{"compound": "C18H14O2Se2", "space_group": "P-1, triclinic", "method": "HSE06+D3(BJ)", "calculated electronic band gap [eV]": 1.16}
{"compound": "AlB2-type TiB2", "system": "+2.4% [11-20] uniaxial strain", "method": "r2SCAN", "cell length a [angstrom]": 3.040, "unit-cell edge length c [angstrom]": 3.207, "ρ_calc [g/cm³]": 4.440, "mean nearest-neighbor separation [angstrom]": 1.954, "minimum first-shell coordination distance d_min of Ti [angstrom]": 2.368, "longest Ti bond length in the first coordination shell [angstrom]": 2.394, "measured": "unstrained TiB2 (P6/mmm): a = 3.03 Å, density 4.5 g/cm³ (pore-free)"}
{"compound": "ZnLuAlSe4", "space_group": "I-4, tetragonal", "method": "PBEsol", "E_f [eV/atom]": -0.98}
{"compound": "CoNiInSb", "space_group": "Pmma", "system": "+3% biaxial strain in the (100) plane, other dimensions held", "method": "r2SCAN", "net magnetization [μ_B/atom]": 0.29}
{"compound": "CrCo4Ga3", "space_group": "P4/mmm, tetragonal", "system": "at 16 GPa", "method": "PBEsol", "density of states within about 0.2 eV of the Fermi energy [states/eV per atom]": 0.643, "near-EF spin polarization [%]": 62.94, "largest atomic spin magnetic moment [μB]": 1.446, "magnetocrystalline anisotropy per atom (positive favours an easy axis over an easy plane) [meV atom⁻¹]": 0.038, "MAE density (easy axis if positive) [MJ/m³]": 0.566, "orbital moment m_orb of the most strongly magnetic element [μB]": 0.003}
{"compound": "Ti5Cu4Al", "space_group": "P4/mmm, tetragonal", "method": "r2SCAN+rVV10", "E_f [eV/atom]": -0.13}
{"compound": "ZrSiO4", "space_group": "I41/amd, tetragonal", "system": "ε_biax = -1% in the (110) plane", "method": "HSE06+BSE", "binding energy Eb of the lowest-energy direct exciton [eV]": 0.922, "first bright exciton energy EX [eV]": 5.880, "refractive index at λ = 589 nm from the Bethe–Salpeter equation": 2.030, "measured": "unstrained ZrSiO4 (zircon, I41/amd): refractive index 1.925 (at 589 nm)"}
{"compound": "Ce2Ru2Al2C", "space_group": "C2/m, monoclinic", "system": "-1.5% [100] uniaxial strain", "method": "HSEsol", "net magnetization [μ_B/atom]": 0.29}